First-principles data

Na$_2$Th$_2$Ir$_5$Si$_5$ [Amm2, orthorhombic]
functional: r²SCAN+rVV10
enthalpy of formation: -0.86 eV per atom